Computed values

crystal; space group; case; method; remark; result; experimental value
HgMg3TeSe3; R3m, No. 160; -; DFT (r2SCAN); -; "mean electronic relative permittivity 5.668; long-wavelength refractive index (mean over directions) 2.381"; -
CuGaC4P4; P-43m, No. 215; -; GAM; -; "mean electronic relative permittivity 3.520; long-wavelength refractive index (mean over directions) 1.876; birefringence (extraordinary less ordinary index) 0.000"; -
MgZn3STe3; Pmm2; -; DFT (r2SCAN); -; "mean electronic relative permittivity 6.618; long-wavelength refractive index (mean over directions) 2.573"; -
potassium aluminum thallium telluride (K2AlTlTe4); I-42m, No. 121; -; DFT-PBEsol; doubtful; "mean electronic relative permittivity 8.953; long-wavelength refractive index (mean over directions) 2.992"; -
In2GaAl3Sb6; P-4m2; -; AK13; doubtful; "mean electronic relative permittivity 11.01; long-wavelength refractive index (mean over directions) 3.317"; -
ScIn2N3; Cmc21; -; AK13; -; "mean electronic relative permittivity 6.211; long-wavelength refractive index (mean over directions) 2.492"; -
strontium calcium titanium oxide (SrCaTi2O6); R3, No. 146; -; DFT-PBEsol; -; "mean electronic relative permittivity 4.731; long-wavelength refractive index (mean over directions) 2.175; birefringence (extraordinary less ordinary index) -0.232"; -
SiO2; P6322; +3.38% shear strain between [11-20] and [1-100]; DFT (LDA); doubtful: the cells may differ in a second way, such as a distortion that only some of them made, so their differences needn't come from the stated change; mean electronic relative permittivity 2.179; unstrained SiO2 (α-quartz, P3121): electronic permittivity = 2.4
sodium lithium tin oxide (NaLi3Sn2O6); P1, No. 1; -; DFT (r2SCAN); -; "mean electronic relative permittivity 3.076; long-wavelength refractive index (mean over directions) 1.754"; -
Sr2ScSbO6; C2/m, No. 12; -; DFT-PBEsol; -; "mean electronic relative permittivity 4.284; long-wavelength refractive index (mean over directions) 2.070"; -
scandium sulfide (Sc2S3); P2_1/m, No. 11; -; DFT-PBEsol; -; "mean electronic relative permittivity 7.819; long-wavelength refractive index (mean over directions) 2.796"; -
ordered Ba0.75Sr0.25O2; Immm, No. 71; -; DFT (r2SCAN); -; "mean electronic relative permittivity 3.302; long-wavelength refractive index (mean over directions) 1.817"; -
BaCaGe4O10; P1, No. 1; -; DFT (r2SCAN); -; "mean electronic relative permittivity 3.679; long-wavelength refractive index (mean over directions) 1.918"; -
scandium tungsten nitride (ScWN3); P2_1/m, No. 11; -; DFT-PBEsol; -; "mean electronic relative permittivity 8.427; long-wavelength refractive index (mean over directions) 2.903"; -
Cs2K2SSe; R3m, No. 160; -; DFT-PBEsol; -; "mean electronic relative permittivity 3.478; long-wavelength refractive index (mean over directions) 1.865; birefringence (extraordinary less ordinary index) 0.000"; -
Cd6SeTe5; P-4m2, No. 115; -; DFT-PBEsol; doubtful; "mean electronic relative permittivity 9.054; mean lattice thermal conductivity at 300 K 4.537 W/(m K); lattice thermal conductivity across the c axis at 300 K 4.697 W/(m K); lattice thermal conductivity along the c axis at 300 K 4.218 W/(m K); mean lattice thermal conductivity at 300 K with a single isotope of each element 4.607 W/(m K); long-wavelength refractive index (mean over directions) 3.009"; -